First-principles data

BaAu2SnSe4 (I222); HSE; theoretical minimum vertical band gap: 1.709 eV; hole effective mass m_h* harmonically averaged over directions: 0.547 m_e